crystal	symmetry	case	theory	remark	electron affinity [eV]	experiment
stannic oxide (SnO₂)	No. 227	(001) surface, film 4.5 angstroms in thickness	r2SCAN	-	4.82	SnO2 (P42/mnm): electron affinity = 4.8 eV
RbNa₂SbO₄	No. 121	(100) surface, film 11.9 angstroms in thickness	HSE12s	-	3.15	-
BaBi₂O₆	No. 70	(010) surface, film 4.0 angstroms in thickness	r2SCAN+rVV10	-	5.10	-
SrPb₂Te₃	No. 164	(112̄0) surface, film 6.9 angstroms in thickness	r2SCAN	-	3.70	-
SrRhO₆I	No. 149	(112̄0) surface, film 5.2 angstroms in thickness	r2SCAN+rVV10	-	4.71	-
hexagonal LaH₃O₃	No. 176	(0001) surface, film 7.6 angstroms in thickness	BLYP	-	0.94	-
ScAsSe	No. 62	(001) surface, film 13.6 angstroms in thickness	LDA	-	4.70	-
ReSeTe	-	neutral tellurium-on-selenium antisite (site 2 of 2) in a sheet, supercell of 36 atoms	r2SCAN	doubtful	3.89	-
ordered Si₀.₅Sn₀.₅	No. 199	(001) surface, 7.1 Å slab, dangling bonds saturated with H	PBEsol	-	3.93	-
hexagonal diamond elemental silicon	No. 194	(101̄1) surface, 13.2 Å slab, dangling bonds saturated with H	r2SCAN	-	3.74	-
InGaNSb	Pmn21	(100) surface, 11.5 Å film	LDA	-	4.55	-
ZrSnS4	P21	(100) surface, 12.5 Å film	HSE12	-	5.71	-
α-cristobalite germanium oxide	-	(101) surface, film 4.1 angstroms in thickness	HSE06	-	4.03	-
ordered Mg₀.₅Hg₀.₅Se	No. 122	(110) surface, film 8.5 angstroms in thickness	TASK	-	3.61	-
SnPtO₄	No. 109	(110) surface, film 11.6 angstroms in thickness	HISS+SOC	-	5.86	-
La2OS2	-	(010) film, about 8 Å thick (on the ordered crystal's own axes), with Se for the outermost S	LDA	-	3.29	-